{"formula": "La3AuGa3Ge2", "sg": "P-62m", "xc": "vdW-DF2", "density of electronic states g(E) within roughly 0.2 eV on either side of the Fermi level [states/eV per atom]": 0.526}